We ran DFT (LDA) on the Ti-Ru compound Ti3Ru [Immm] and found that its V/N is 15 A^3/atom.
We ran DFT-PBEsol on Cd3HgSe4 [Cm] and found that its V/N is 28 A^3/atom.
When IrNiSi4 [R-3m] is calculated with SevenNet-l3i5 (machine-learned potential), the V/N is 15 A^3/atom.
We ran DFT-r2SCAN on NbCoP [Pnma] and found that its V/N is 13 A^3/atom.